Calculated properties

## elemental silicon-I, Pt_Si, charge +1, spin 1/2, about C3v symmetry, nucleus: Si with 4 Si at 2.35 to 2.36 Å, 5.88 Å from the atom with the most spin, mean of 3 alike
DD-PBE0 on HSE06 geometries results
∫(ρ↑ − ρ↓) dV over the atom's Voronoi cell: 0.010 electrons